Crystal	Symmetry	Case	Functional	Bond distance r_B–N (bond with the largest elongation, ε_tensile = 0%) [Å]	Bond distance r_B–N (bond with the largest elongation, ε_tensile = 1%) [Å]	Bond distance r_B–N (bond with the largest elongation, ε_tensile = 2.5%) [Å]	Bond distance r_B–N (bond with the largest elongation, ε_tensile = 5%) [Å]	Bond distance r_B–N (bond with the largest elongation, ε_tensile = 7.5%) [Å]	Bond distance r_B–N (bond with the largest elongation, ε_tensile = 10%) [Å]
BN (boron nitride)	P63/mmc	layered hexagonal, tensile strain along [2-1-10], remaining stress components relaxed to zero	r2SCAN+rVV10	1.443	1.451	1.464	1.487	1.511	1.537